Simulation summary

cubic Y2O3 [Ia-3], Si on Y's site, charge 0, spin 1/2, on the Y site with 6 O at a mean 2.28 Å, about C1 symmetry, nucleus: Y with 6 O at 2.22 to 2.75 Å, 3.9 Å from the atom with the most spin
functional: DD-PBE0 on HSE06 geometries
remark: hardly checked against measurements for such a metal; this charge is never the stable one; the orbital term is left out, and may be large; the isotropic part lacks core polarization
⁸⁹Y isotropic hyperfine coupling constant: -68.2 MHz
anisotropic ⁸⁹Y hyperfine parameter b (A∥ = a + 2b): -5.28 MHz